Crystal & Space group & Method & Electronic DOS at the Fermi energy [per eV per atom] \\
\hline
Ag2SnBi & P4/mmm & r2SCAN meta-GGA & 0.38 \\
Hf3NiPdAuAl3 & P-6 & r2SCAN meta-GGA & 0.29 \\